Simulation summary

HSE06 gives amorphous Si-La-Ti-O (cation ratio Si:La:Ti = 48:47:5) (remark: a learned potential made the glass) a calculated Eg (with band tails) of 5.289 eV. HSE06 gives amorphous Si84Ta16 oxide (remark: a learned potential made the glass) a calculated Eg (with band tails) of 5.455 eV. r2SCAN gives amorphous Si-Sc-Y-O (cation ratio Si:Sc:Y = 85:10:5) (remark: a learned potential made the glass) a calculated Eg (with band tails) of 4.723 eV. HSE06 gives amorphous Si₃₀Ta₄.₉O₅₀.₈N₁₄.₃ (remark: a learned potential made the glass) a calculated Eg (with band tails) of 3.585 eV.